Simulation summary

r2SCAN+rVV10 run on Pbam PbZrO3(001) (distorted by relaxation)/Fm-3m Ag(100) (remark: this method missed its lab check) finished: bulk static εr of the film material along the surface normal = 89.1, optical dielectric constant of the film's bulk crystal along the film normal = 5.72
r2SCAN+rVV10 run on Pm-3m LaAlO3(110)/Fm-3m CoSi2(110) (remark: this method missed its lab check) finished: bulk static εr of the film material along the surface normal = 29.5, optical dielectric constant of the film's bulk crystal along the film normal = 4.48
r2SCAN+rVV10 run on P-3m1 Ca(OH)2(0001)/P42/mnm RuO2(100) (remark: this method missed its lab check) finished: bulk static εr of the film material along the surface normal = 4.34, optical dielectric constant of the film's bulk crystal along the film normal = 2.49
r2SCAN+rVV10 run on R-3c Ga2O3(0001)/Fm-3m Pd(111) (remark: this method missed its lab check) finished: bulk static εr of the film material along the surface normal = 17.9, optical dielectric constant of the film's bulk crystal along the film normal = 3.95
r2SCAN+rVV10 run on Pca21 ZrO2(110)/Im-3m Fe(110) (remark: this method missed its lab check) finished: bulk static εr of the film material along the surface normal = 24.4, optical dielectric constant of the film's bulk crystal along the film normal = 5.11
r2SCAN+rVV10 run on Fm-3m SrF2(111)/ZrS2 monolayer (remark: this method missed its lab check) finished: bulk static εr of the film material along the surface normal = 6.49, optical dielectric constant of the film's bulk crystal along the film normal = 2.18
r2SCAN+rVV10 run on P42/nmc HfO2(100) (distorted by relaxation)/Fm-3m TiN(100) (remark: this method missed its lab check) finished: bulk static εr of the film material along the surface normal = 89.9, optical dielectric constant of the film's bulk crystal along the film normal = 4.92